Simulation summary

## monoclinic HfO₂ with a fluorinated (001) face carrying bridging fluorine at an areal density of 7.6 nm⁻², surface Hf atom (bonded to 5 O and 2 F, and to F of the adsorbate; 1.4 Å below the adsorbate-free surface's top heavy atom) beside intact adsorbed BF3, adsorbed at a surface density of 0.95 × 10¹⁴ per cm²
r²SCAN ΔSCF on r²SCAN+rVV10 geometries results
remark: its lab check passed, but had no case like this; one of several forms of this termination; the surface is metastable, as it has a lower form; its calibration, in a metal, may not carry over; less sure for a transition metal in a compound
EB(Hf 4f7/2) (adsorbate-free surface E_vac = 0, calibrated to one experimental line): 23.30 eV